Calculated properties

| compound | space group | functional | remark | result |
|---|---|---|---|---|
| rhombohedral B4PAsSb2 | No. 160 | vdW-DF2 | - | hole mass (harmonic mean over directions) 0.249 m_e |
| Ac2Cd2AsPO2 | Imma | DFT-PBEsol | - | hole mass (harmonic mean over directions) 0.274 m_e; energy of mixing from AcCdPO and AcCdAsO in the P4/nmm structure 1.633 meV/atom |
| rhombohedral Pb3Mg2S3Se2 | No. 160 | MS2 | - | hole mass (harmonic mean over directions) 0.263 m_e |
| hexagonal PdBaO3 | No. 186 | DFT (LDA) | doubtful | hole mass (harmonic mean over directions) 3.065 m_e |
| orthorhombic TiMg2GeN4 | No. 31 | DFT-PBEsol | - | hole mass (harmonic mean over directions) 1.453 m_e |
| cubic Al4LuLa3O12 | No. 229 | DFT (r2SCAN) | doubtful | hole mass (harmonic mean over directions) 0.870 m_e |
| Mg4Ga2BiSbN8 | Pm | DFT-PBEsol | doubtful: the gap is so narrow that the bands may be inverted | hole mass (harmonic mean over directions) 1.595 m_e |
| rhombohedral ordered K0.5Li0.5TaO3 | No. 146 | DFT (LDA) | doubtful | hole mass (harmonic mean over directions) 2.183 m_e |